First-principles data

Crystal  Symmetry  Case  Theory  Remark  Result
cubic AlAs  -  scandium dopant on an aluminum site (ScAl), charge-state-specific ground-state geometry  r2SCAN  not checked against measurements  relaxation volume (charge 0) 10.7 Å³; slope of the formation energy with tensile biaxial strain in the (001) plane (charge 0) -53 meV/%; slope of the formation energy with tensile strain under uniaxial stress along [110] (charge 0) -26 meV/%
hexagonal La₂O₃  #164  hafnium–nitrogen defect pair (HfLa–NO), charge-state-specific ground-state geometry  HSE06  an unsure charge correction; not checked against measurements  relaxation volume (charge +3, Fermi level at the valence band top) 4.3 Å³; relaxation volume (charge +3, Fermi level at the conduction band bottom) 6.8 Å³
monoclinic ZrO₂  #14  strontium–vacancy defect pair (SrZr–VO), charge-state-specific ground-state geometry  DD-r²SCAN  not checked against measurements  relaxation volume (charge -2, Fermi level at the valence band top) 10.6 Å³; relaxation volume (charge -2, Fermi level at the conduction band bottom) 10.0 Å³; slope of the formation energy with tensile biaxial strain in the (001) plane (charge -2, Fermi level at the valence band top) -258 meV/%; slope of the formation energy with tensile strain under uniaxial stress along [100] (charge -2, Fermi level at the valence band top) -115 meV/%
wurtzite GaN  -  germanium–nitrogen defect pair (Ge_Ga–Nᵢ), charge-state-specific ground-state geometry  DD-r²SCAN  not checked against measurements  relaxation volume (charge 0) 10.8 Å³; slope of the formation energy with tensile biaxial strain in the (001) plane (charge 0) -235 meV/%; slope of the formation energy with tensile strain under uniaxial stress along [100] (charge 0, minimum over orientations) -116 meV/%; slope of the formation energy with tensile strain under uniaxial stress along [100] (charge 0, maximum over orientations) -5 meV/%